Computed values

Calculations on a two-dimensional SnTe monolayer with the SnS-type lattice (at -1% biaxial strain, uniform polarization reversal at fixed lattice, at the transition state) with r²SCAN+rVV10 (remark: not checked against measurements) yield a shortest Sn-Te distance (Sn with 5 neighbors) of 2.90 Å and a longest Sn-Te distance (Sn with 5 neighbors) of 3.26 Å.